Crystal; Space group; System; Theory; Remark; Result
CO on the fully Si–H terminated 4H-SiC(0001) surface; -; non-dissociative adsorption, θ = 1.02 nm⁻²; HSE06-D3//r2SCAN+rVV10; not checked against measurements; adsorption energy (negative if bound) -0.12 eV
clean (110) surface of molybdenum; -; "reaction Ru(tmm)(CO)3 → C7H5O3Ru* + H* (by C-H scission; Ru(tmm)(CO)3 = tricarbonyl(trimethylenemethane)ruthenium) at a full inhibitor layer of trimethoxy(propyl)silane (bound by Si(nPr)(OMe)3 → SiC5H13O2* + CH2O* + ½ H2; 2.0 per nm²), 1.54 nm² supercell, gas pressure 10 Pa"; transition-state theory on optB88-vdW//r2SCAN+rVV10; "not checked against measurements; an unconfirmed saddle; with estimated vibrations"; "Arrhenius activation energy of the reaction from the adsorbed state (250 °C) 0.84 eV; log10 of the rate constant of the reaction from the adsorbed state in s⁻¹ (250 °C) 2.5; log10 of the reverse rate constant in s⁻¹ (250 °C) 6.7; log10 of the reaction probability per collision (250 °C) -8.0"
RhSi; P2_13, #198; free-standing 1.06 nm diameter [100] nanowire, 32 atoms per unit cell, composition Rh16Si16; DFT (r2SCAN); not checked against measurements; "excess energy over the bulk crystal (0 K) 0.527 eV/atom; excess energy per nominal surface area (0 K) 1.73 J/m²"
amorphous In-Ga-Zn oxide (In:Ga:Zn = 1:3:2); -; "Ga atom (bonded to 4 O; 2.41 Å from the defect) at interstitial H (charge -1; as a hydroxyl; nearest metals Ga at 2.4 Å, Ga at 2.5 Å, Zn at 2.6 Å, Zn at 2.7 Å and In at 2.8 Å)"; HSE06 on r2SCAN geometries; "such values missed their lab check; a learned potential made the glass; metals trap two of the electrons, and in HSE06 such forms are almost never as stable as charge +1"; quadrupole coupling C_Q of ⁷¹Ga -5.9 MHz
clean (111) surface of copper; -; "tricarbonyl(trimethylenemethane)ruthenium adsorbed on a full inhibitor layer of hexanethiol (bound by HexSH → C6H13S* + ½ H2; 6.1 per nm²), less one molecule per cell,, surface cell area 1.48 nm²"; transition-state theory on optB88-vdW//r2SCAN+rVV10; "not checked against measurements; with estimated vibrations"; "log10 of the rate constant of molecular desorption in s⁻¹ (150 °C) 9.9; log10 of the rate constant of molecular desorption in s⁻¹ (250 °C) 11.4; log10 of the rate constant of molecular desorption in s⁻¹ (350 °C) 12.4"
I41/amd TiO2 (anatase) as a freestanding (110) slab 4 cation layers thick; -; pristine surface; one-shot HSE06 on r2SCAN+rVV10 orbitals and geometries; "this method missed its lab check; the k-mesh can miss a band edge"; ionisation energy (from the bulk band edge, mean of both faces) 7.81 eV
removal of one neutral fluorine atom from ReO3F⁺ in vacuum to leave ReO3⁺; -; -; ωB97M-V//ωB97X-D3(BJ); not checked against measurements; dissociation energy at 0 K 3.85 eV
LuSi; Cmcm, #63; Lu self-interstitial; RPBE; "the same calculation in r2SCAN missed its lab check on diffusion in compounds; its lowest form is Lu on Si's site plus Si interstitial"; "migration barrier (along c) 1.54 eV; activation energy of diffusion, formation plus migration (along c, stoichiometric crystal at 300 °C) 7.70 eV; migration barrier counted from the lowest metastable state on its path (along c) 0.99 eV"
gaseous Pt(mmp)2; -; mmp: 1-methoxy-2-methyl-2-propoxo; ωB97M-V//PBE0-D3(BJ); -; ground-state spin multiplicity 1
the reaction SiI4* → SiI3* + I* on Si-terminated tetragonal MoSi2(112) precovered with 7.3 Si per nm²; -; 1.24 nm² cell; rev-vdW-DF2; "this method missed its lab check on clean surfaces' barriers; the search may have missed a lower arrangement of the layer; the clean surface was searched harder than the layer; it binds differently on the clean surface; the clean surface's value is doubtful"; energy of the transition state less that on the clean surface, both relative to the gas 0.83 eV
the gas-phase dissociation CrCl2 → CrCl + Cl; -; -; B2GP-PLYP-D3(BJ)//ωB97X-D3(BJ); not checked against measurements; bond dissociation energy at 0 K 3.75 eV
amorphous Ga-Zn-O with Ga:Zn = 1:1; -; "Zn atom (bonded to 4 O and 1 H; to 4 O without the defect; 1.63 Å from the defect) at an O vacancy holding one H (charge +1; as H on metal; the missing O was bonded to 1 Ga and 3 Zn; nearest metals Zn at 1.7 Å, Zn at 1.8 Å, Zn at 2.6 Å, Ga at 3.2 Å and Ga at 3.2 Å)"; DFT (r2SCAN); "not checked against measurements; a learned potential made the glass; includes a lasting rearrangement of the glass; without the cell's charged background, about 0.2 eV higher per unit of positive charge; with the core hole its sign may differ"; "initial-state Zn 1s binding-energy shift (relative to its element's mean in the defect-free film) 0.52 eV; initial-state Zn 1s binding-energy shift (relative to the same atom without the defect) 0.19 eV"
glassy Y2O3; -; reaction Y-O + HF → Y-F + H-O of one molecule with one Y-O bond, search over bonds of this kind, lowest result; rev-vdW-DF2 on r2SCAN+rVV10 geometries; "the same calculation in r2SCAN+rVV10 missed its lab check on reaction energies; a learned potential made the glass; the search is unsure in glasses with a metal; the attacked bond doesn't fully break"; reaction energy (from the free gas and the empty glass, negative if favourable) -2.23 eV
hydroxylated α-cristobalite SiO2(101) (single silanols, 4.9 OH/nm²); -; "reaction O-TaCl4* + H → O-TaCl3* + HCl (ligand's removal by a hydrogen atom; following O-H* + TaCl5 → O-TaCl4* + HCl; the grafted Ta is bonded to one O and one OH of the surface), cell area 1.63 nm²"; HSE06-D3(BJ)//r2SCAN+rVV10; "not checked against measurements; no other adsorption site was searched"; adsorption energy before reaction (negative if bound) -0.03 eV
amorphous phase of In-Ga-Zn-O with 4:2:3 cation stoichiometry; -; Ga atom (bonded to 4 O at 1.84 to 1.96 Å), defect-free, melt-quenched sample 5; LAK on r2SCAN geometries; "such values missed their lab check; a learned potential made the glass"; quadrupole coupling C_Q of ⁷¹Ga 14.5 MHz
α-Ga2O3; R-3c, #167; interstitial Cr atom; r2SCAN with HSE06 band edges; "a lower state may be missing; an unsure finite-size correction"; "zero phonon line (hole capture at charge +2) 3.70 eV; relaxation energy (hole capture at charge +2) 1.12 eV; mean phonon energy (hole capture at charge +2) 63 meV; lower bound on the Huang Rhys factor (hole capture at charge +2) 17.8; classical barrier to nonradiative capture (hole capture at charge +2) 1.49 eV; emission width at 300 K (hole capture at charge +2) 0.68 eV"
the aqueous half-reaction [Cu(C7H3NO4)(H2O)2] + e⁻ ⇌ [Cu(C7H3NO4)(H2O)]⁻ + H2O; -; ligand, in any protonation state: dipicolinate; PBE0-D3(BJ)/SMD//B3LYP-D4 with no outer waters and a literature proton hydration energy; "the same calculation in ωB97M-V/SMD missed its lab check; the method's mean absolute error on like measurements is 0.38 V"; standard reduction potential vs SHE -0.19 V
one Nb atom on free-standing monolayer 1H-WS2 with a vacancy of one W and three of its S neighbours (cut from the upper face); -; -; HSE06+rVV10 on r2SCAN+rVV10 geometries; the same calculation in r2SCAN+rVV10 missed its lab check; "binding energy (at its deepest site, against the free atom, positive if bound) 9.05 eV; energy relative to the free atom (at the transition state for passing through) -8.25 eV; energy relative to an adatom on the pristine sheet (at its deepest site) -6.94 eV; energy relative to an adatom on the pristine sheet (at the transition state for passing through) -6.15 eV"
a 2-atom Mo cluster on Ru(0001); -; lowest flat-lying form; r2SCAN+rVV10; -; "shortest Mo-Mo distance within the cluster 3.00 Å; shortest distance to a surface Ru atom 2.29 Å; net Bader charge on the cluster 0.89 e; net Hirshfeld spin moment on the cluster 0.0 μB; adhesion energy against the free cluster frozen in this shape (positive if bound) 8.79 eV"
diamond cubic Si; Fd-3m; As on Si's site next to interstitial Cl, charge 0, atom: Cl with 1 Si at 2.06 Å, part of the defect; HSE06 ΔSCF on r2SCAN geometries; "such values missed their lab check, which had only other elements; one k-point can split like atoms by about 0.3 eV"; core-level Cl 2p binding-energy shift (relative to interstitial Cl at charge +1) -1.62 eV
bare (110) face of NiAl; -; "surface Ni atom (bonded to 6 Al and 4 Ni, and to I of the adsorbate; level with the adsorbate-free surface's top heavy atom) beside intact adsorbed SiI4, areal coverage of 1.08 per square nanometer"; PBEsol ΔSCF on r2SCAN+rVV10 geometries; "its lab check passed, but had no case like this; at best metastable, as a reacted form is lower"; "core-level Ni 2p3/2 binding energy (from the Fermi level, calibrated to one measured line) 852.61 eV; core-level Ni 2p3/2 binding-energy shift (relative to the substrate's own line) -0.26 eV"
MgO; Fm-3m, #225; pure shear stress on the (111) plane in the [1-10] direction; DFT (r2SCAN); -; shear modulus (at small strain) 124 GPa
amorphous In-Ga-Zn oxide (In:Ga:Zn = 1:2:1); -; "O atom (neighbours Ga at 1.96 Å (which has 5 O), In at 2.07 Å (5 O), In at 2.12 Å (6 O); 3.97 Å from the defect) at an O vacancy (charge 0; the missing O was bonded to 2 Ga and 1 Zn; nearest metals Zn at 1.6 Å, Ga at 1.6 Å, Ga at 1.6 Å, Ga at 3.1 Å and Ga at 3.3 Å)"; DFT (r2SCAN); "not checked against measurements; a learned potential made the glass; with the core hole its sign may differ"; "initial-state O 1s binding-energy shift (relative to its element's mean in the defect-free film) -0.70 eV; initial-state O 1s binding-energy shift (relative to the same atom without the defect) -0.33 eV"
F_O in amorphous In-Ga-Zn-O (In:Ga:Zn = 5:1:3); -; O site originally coordinated by Zn (2.06 Å) and three In (2.09, 2.12, 2.46 Å), E_F at the CBM, referenced to ½F2 and ½O2; DFT (r2SCAN); "a learned potential made the glass; not checked against measurements; one site in one model"; formation energy (charge +1) -1.59 eV
(0001) surface of β-Si3N4 with 6.0 OH and 6.0 NH groups per square nanometre; -; "reaction C4H12NOSi* + H* → C4H13NOSi at a full inhibitor layer of bis(dimethylamino)dimethylsilane (bound by SiMe2(NMe2)2 + H* → SiC4H12N* + C2H7N; 2.0 per nm²), surface cell area 1.50 nm²"; HSE06-D3(BJ)//r2SCAN+rVV10; "r2SCAN+rVV10 missed its lab check on layers' densities and losses; the product isn't quite the equation's; the slab has a lower form"; reaction energy (to the separated products) 4.59 eV
hydroxylated m-HfO2(-111) slab with 2.3 singly coordinated and 2.3 bridge-bonded OH groups per nm² of surface; -; "C atom (bonded to 3 H and Ga; C-Ga 1.99 Å; one of 2 alike) of intact adsorbed GaMe3, areal coverage of 0.76 per square nanometer"; PBEsol ΔSCF on r2SCAN+rVV10 geometries; its lab check passed, but had no case like this; core-level C 1s binding energy (from the vacuum level of the adsorbate-free surface, calibrated to one measured line) 288.39 eV
gaseous Mo(CO)2(PMe3); -; name: dicarbonyl(trimethylphosphine)molybdenum; ωB97X-D3(BJ); -; "Mo-C distance (center to ligand) 1.882 Å; Mo-P distance 2.306 Å; C-Mo-C angle 87 degrees; C-Mo-P angle 86 degrees"
gas-phase reaction MoOCl4 + B(OH)(OSiH3)2 → MoO(OB(OSiH3)2)Cl3 + HCl; -; "second reactant: a molecular model of boron's hydroxyl; surface modeled: silica"; ωB97M-V//ωB97X-D3(BJ); not checked against measurements; activation enthalpy at 298 K (from separated reactants, singlet path) 23.3 kJ/mol
amorphous phase of In-Ga-Zn-O with 2:1:1 cation stoichiometry; -; "H atom (of a hydroxyl; nearest O at 1.007 and 1.68 Å; its O has Ga at 1.87 Å (which has 4 O), In at 2.15 Å (4 O)) at an O vacancy holding two H (charge +2; as one H on metal and a hydroxyl; the missing O was bonded to 1 In, 1 Ga and 2 Zn; nearest metals In at 1.8 Å, Zn at 2.0 Å, Zn at 2.2 Å, Ga at 2.4 Å and Zn at 3.6 Å)"; LAK on r2SCAN geometries; "such values missed their lab check, which had only other elements; a learned potential made the glass"; "quadrupole coupling C_Q of ²H 0.174 MHz; field-gradient asymmetry η 0.13"
NbPd2; Immm; -; DFT (PBEsol); not checked against measurements; "ballistic conductance per area (across the (111) plane) 1.05 ×10¹⁵ S/m²; ballistic conductance per area (mean over all planes) 0.915 ×10¹⁵ S/m²"
O vacancy (V_O) in an MIM stack of amorphous Al2O3 with TaN(001) electrodes, 4.8 more O atoms/nm²; -; mixed Al/Ta site (1 Al, 1 Ta), 2.0 Å from the electrode's outermost plane at interface 2, 8.0×10¹³ cm⁻²; DFT (r2SCAN); "one site in one model; only metastable here; includes a wider rearrangement of the stack; not checked against measurements"; "formation energy at the electrode's Fermi level (against O2 molecules) 6.07 eV; scavenging energy to move this site's O into the electrode (negative if favourable) (between the electrode's inner atoms) 5.08 eV; energy to move this site's O to the nearer interface (negative if favourable) 2.84 eV"
gaseous SnMe3(OCH2CF3); -; name: trimethyl(2,2,2-trifluoroethoxo)tin; ωB97M-V//ωB97X-D3(BJ); the ion is at best metastable; root-mean-square radius of the extra electron's orbital in the relaxed anion 2.2 Å